Computed values

Task: estimate the SCAN+rVV10 result for a (0001) film of TaNb2Co9 (about 12 Å thick (on the ordered crystal's own axes), with Pt for the outermost Co).
Answer: net magnetization 0.29 μ_B/atom

Q: What does HISS give for Heusler ScPd2Ga?
A: The average DOS within approximately ±0.4 eV of the Fermi level is 0.371 states/eV per atom.

Task: estimate the DFT-HSE06 result for a neutral Li interstitial in LiAcSbH [P3m1] (32-atom cell).
Answer: calculated largest Eg near the Fermi energy 1.731 eV and calculated HOMO-LUMO energy gap ΔEHL 0.000 eV

Q: What does optB88-vdW give for a neutral Va_Ga center (site 3 of 6) in InGa6P3As4 [P1, no. 1] (28-site supercell, all Δμ = 0 relative to the elemental phases) (remark: doubtful: it includes the strain energy of another functional's geometry)?
A: The formation energy is 2.95 eV.

Q: What does DFT-PBEsol give for a neutral Va_Sc center (site 3 of 3) in ordered ScSe0.8S0.2 [Immm, no. 71] (periodic cell with 30 atoms)?
A: The average DOS within approximately ±0.4 eV of the Fermi level is 0.543 states/eV per atom.

Q: What does HSE12 give for the (010) surface plane of Sn5BiSe6 [C2/m, no. 12] (18.6 Å thick) (remark: doubtful: it includes the strain energy of another functional's geometry)?
A: The surface formation energy is 0.21 J/m2.

Q: What does DFT-PBEsol give for InHBr [C2/m, no. 12]?
A: The a is 17.65 Å, the length of lattice vector b is 4.372 Å and the cell length c is 4.634 Å.

Q: What does DFT-r2SCAN give for a neutral Va_In center (site 4 of 6) in In6P3AsSb2 [Pm, no. 6] (24-site supercell, all Δμ = 0 relative to the elemental phases)?
A: The formation energy is 3.34 eV.

Task: estimate the DFT-HSE06 result for Nb2Ni7 [C2/m] (remark: doubtful: this method may have relaxed the cell to another structure than the given one).
Answer: E_form -0.13 eV atom⁻¹

Q: What does DFT-HSE06 give for the (0001) surface of Sr3RhN3 [P63/m] (5.3 Å film) (remark: doubtful)?
A: The calculated min. direct gap is 0.349 eV.

Q: What does DFT-HSE06 give for a neutral P_Ta center (site 1 of 3) in Ta3Nb3AsP5 [Cm, no. 8] (periodic cell with 36 atoms)?
A: The calculated HOMO-LUMO energy gap ΔEHL is 0.000 eV.

Q: What does DFT-PBEsol give for a neutral Va_In center (4-fold site) in Sr3In7Ga4 [P-1, no. 2] (periodic cell with 28 atoms)?
A: The average DOS within approximately ±0.4 eV of the Fermi level is 0.390 states/eV per atom.